First-principles data

| Formula | Space group | Functional | Net magnetic moment [μB per atom] |
|---|---|---|---|
| Al₂Ge₂O₇ | C2/c | r²SCAN | 0.00 |